SiH2(NHtBu)2 adsorbed on bare W(110) (associative (non-dissociative) adsorption at 0.67 nm⁻²) was studied in vdW-DF2, where its shortest interfacial Si-W bond, adsorbate Si to substrate W equals 2.63 angstrom.